First-principles data

W_Ga near the a-SiO2/a-InGaZnO4 interface (model 2), 2.5 Å into the a-InGaZnO4 from interface 1 | TASK (remark: one site in one model; the glass itself may hold the carrier; includes a wider rearrangement of the stack; the same calculation in HSE06 missed its lab check) | thermodynamic transition level ε(+3/+2) relative to the valence band maximum of amorphous InGaZnO4 2.11 eV
oxygen vacancy near the a-Al2O3/a-InGaZnO4 interface, 1.5 Å from interface 1 in a-InGaZnO4, coordinated by 1 Ga and 2 In | HISS (remark: one site in one model; the glass itself may hold the carrier; a nearby site is lower; a lower state of another sort isn't counted; the carrier is trapped on other atoms nearby; a lower structure may be missing; the same calculation in HSE06 missed its lab check) | thermodynamic transition level ε(+2/0) relative to the valence band maximum of amorphous InGaZnO4 3.32 eV